Calculated properties

| Crystal | Case | Method | Remark | net Ir GPC at 200 °C [atoms/nm²] |
|---|---|---|---|---|
| Ir thermal ALD on Ir(211) with Ir(C2H4)2(acac) as precursor and H2O as co-reactant | doses: 10 Pa for 2 s then 100 Pa for 10 s, with 5 s purges, acac: acetylacetonate | a mean-field microkinetic model on optB88-vdW//rev-vdW-DF2 (worse than guessing on published processes) | this model missed its lab check; every site acts as a step edge in the model; the model has no sink for the precursor's carbon, so any that stays limits growth; self-limited growth, with solid C favoured | 1.0 |